At the GGA-PBE level, MgZnGe2O4 in #8 shows a hole effective mass mh* harmonically averaged over directions of 0.804 m_0. At the SCAN level, SnSiO4 in #82 (remark: doubtful) shows a hole effective mass mh* harmonically averaged over directions of 4.870 m_0. At the GGA-PBE level, Ba2ZrPbO6 in P4/mmm (on the lattice of Ba2ZrTiO6) (remark: doubtful) shows a hole effective mass mh* harmonically averaged over directions of 0.567 m_0. At the GGA-PBE level, SnGeS2 in #160 shows a hole effective mass mh* harmonically averaged over directions of 0.164 m_0, a G_VRH of 20.87 GPa, a modulus of elasticity (Hill average) of 52.55 GPa, a C11 of 89.74 GPa and a C12 of 24.50 GPa. According to GLLB-SC, In2GaP3 in #156 has a hole effective mass mh* harmonically averaged over directions of 0.203 m_0. At the LDA level, Cd3Sn5O8 in Imm2 (remark: doubtful: the gap is so narrow that the bands may be inverted) shows a hole effective mass mh* harmonically averaged over directions of 0.474 m_0. According to GGA-PBEsol, CdZnGe2O6 in #146 (in the unit cell of CdZnHf2O6) (remark: doubtful) has a hole effective mass mh* harmonically averaged over directions of 2.036 m_0. At the optB88-vdW level, SrCaPb2O6 in #121 (in the unit cell of SrCaSn2O6) shows a hole effective mass mh* harmonically averaged over directions of 0.651 m_0. According to GGA-PBE, MgCd3Se4 in #38 (in the unit cell of MgCd3S4) has a hole effective mass mh* harmonically averaged over directions of 0.280 m_0. At the GLLB-SC level, MgZnSSe in #156 (6 GPa) shows a hole effective mass mh* harmonically averaged over directions of 0.452 m_0. According to GGA-PBEsol, Sc2GaAlO6 in #8 (under uniaxial strain of +1.5% in the [100] direction, other dimensions fixed) (remark: doubtful) has a hole effective mass mh* harmonically averaged over directions of 2.140 m_0. At the GGA-PBE level, sodium tetrathiostannate in #114 (-2% uniaxial strain parallel to [110]) shows a hole effective mass mh* harmonically averaged over directions of 1.047 m_0, a total energy per atom referenced to zero strain of 1.093 meV atom⁻¹ and a uniaxial stress (tension positive) of -0.609 GPa. According to GGA-PBEsol, Cd2As3I in C2/c (+4.5% biaxial strain in the (001) plane, other dimensions held) has a hole effective mass mh* harmonically averaged over directions of 0.463 m_0 and a direction-averaged in-plane stress σip (positive for tension) of 3.787 GPa. At the SCAN level, VFeBi in #216 shows a hole effective mass mh* harmonically averaged over directions of 1.029 m_0. According to LDA, hafnium titanate in #119 (biaxially strained by +0.5% in the (110) plane) (remark: doubtful) has a hole effective mass mh* harmonically averaged over directions of 2.443 m_0. At the GGA-PBEsol level, Cd4Mg2S3Se3 in #156 shows a hole effective mass mh* harmonically averaged over directions of 0.400 m_0.